Simulation summary

In2PbP2 (space group Cmcm), +1.6% uniaxial strain along [100]
functional: PBEsol
cell volume per atom: 24.5 Å3/atom

Pd3Ag (space group Cmmm)
functional: MACE-MPA-0 (machine-learned potential)
cell volume per atom: 16.0 Å3/atom

monoclinic Sc2InAlN4 (scandium indium aluminum nitride) (space group P2/m), biaxially strained by -2% in the (010) plane
functional: PBE
cell volume per atom: 10.9 Å3/atom

CsCl-type CaHg
functional: MACE-MPA-0 (machine-learned potential)
cell volume per atom: 27.5 Å3/atom